DFT results

Within r2SCAN ΔSCF, Y on Al's site next to Zr on Al's site in α-Al2O3 (R-3c) (charge +1, atom: Y with 9 O at 2.05 to 2.99 Å, part of the defect) (remark: such values missed their lab check, which had only other elements) is found to have an Y 3d XPS chemical shift vs. Y on the Al site (q = 0) of 0.50 eV, an Y 3d initial-state CLS vs. Y_Al (q = 0) of 0.55 eV and a final-state contribution to the Y 3d core-level shift relative to Y on the Al site in charge state 0 of -0.05 eV.
Within r2SCAN ΔSCF, the F–N complex (F_O–N_O) in bixbyite Y2O3 (charge 0, atom: Y with 1 N at 2.20 Å, 4 O at 2.20 to 2.38 Å and 1 F at 2.52 Å, 2.2 Å from the defect) (remark: such values missed their lab check, which had only other elements) is found to have an Y 3d binding energy shift with respect to the corresponding site in the pristine bulk of -0.39 eV, an Y 3d core-level binding energy shift relative to the average over Y sites in the perfect crystal of -0.41 eV, an initial-state contribution to the Y 3d core-level shift relative to the same site in the perfect crystal of -0.19 eV and a final-state contribution to the Y 3d core-level shift relative to the same site in the perfect crystal of -0.20 eV.